Calculated properties

Task: estimate the r2SCAN result for Rb2MnI6O18 (R-3, No. 148).
Answer: calculated gap between occupied and unoccupied bands at the sampled k-points (may overestimate the band gap, reported as 0 below 0.1 eV) 2.11 eV